Computed values

[PET-MAD-S 1.6 (machine-learned potential)] CdPb4TeSe4 (No. 87): formation energy per atom = -0.63 eV/atom